Computed values

Formula, Symmetry, experimental value, Method, Result
YCCl, C2/m, -, r²SCAN+rVV10, "spin polarisation of the current, negative for the minority spin 0.0 %; root-mean-square Fermi velocity 7.04 10⁵ m/s; resistivity times mean free path 23.9 10⁻¹⁶ Ω m²; resistivity times mean free path, along the best axis 12.8 10⁻¹⁶ Ω m²; highest plasma frequency of any direction 5.49 eV; mean plasma frequency within the layers 4.80 eV"
Ta2BSe2, P6_3/mmc, -, r²SCAN+D4, "resistivity times mean free path, along the worst axis 135.3 10⁻¹⁶ Ω m²; mean plasma frequency within the layers 3.73 eV"
Mo2SBr2, Cmcm, "band gap 1.64 eV (single crystal, 298 K, cleaved surface, p-type, scanning tunneling spectroscopy)", G0W0 with spin-orbit coupling, theoretical band gap 1.77 eV
K2NaPO4, I-42m, -, r²SCAN+rVV10, volume 15.8 Å³/atom